Calculated properties

- MoWS2Te2 (P3m1), Br substituting for S (site 3 of 4), 8.33% Br: DFT (LDA) (remark: doubtful) net spin magnetic moment per cell 0.301 μ_B, maximum spin magnetic moment on a single atom 0.069 μ_B